Computed values

According to r²SCAN, CuPd$_2$Cr (No. 69) has a crystal density of 9.719 g/cm³, an average distance from each atom to its closest neighbor of 2.673 Å, a unit cell dimension a of 5.565 Å, a b lattice parameter of 5.577 Å, a c lattice constant of 7.230 Å and an avg. NN distance at the Cr site (12 neighbors) of 2.711 Å. At the PBEsol level, Ni$_2$RhIr$_5$Zr$_8$ (No. 8) shows a crystal density of 11.31 g/cm³, an average distance from each atom to its closest neighbor of 2.653 Å, a unit cell dimension a of 10.59 Å, a b lattice parameter of 8.674 Å, a c lattice constant of 8.034 Å and a lattice parameter β (conventional cell) of 130.5 deg. At the PBEsol level, LiEuP (No. 194) shows a crystal density of 5.450 g/cm³, an average distance from each atom to its closest neighbor of 2.663 Å, a unit cell dimension a of 4.258 Å, a c lattice constant of 7.367 Å and an avg. NN distance at the Eu site (12 neighbors) of 3.072 Å. At the HSE06 level, indium orthotantalate (InTaO$_4$) (No. 5) shows a crystal density of 8.223 g/cm³, an average distance from each atom to its closest neighbor of 1.958 Å, a unit cell dimension a of 9.644 Å, a b lattice parameter of 11.57 Å, a c lattice constant of 7.083 Å and a lattice parameter β (conventional cell) of 132.6 deg.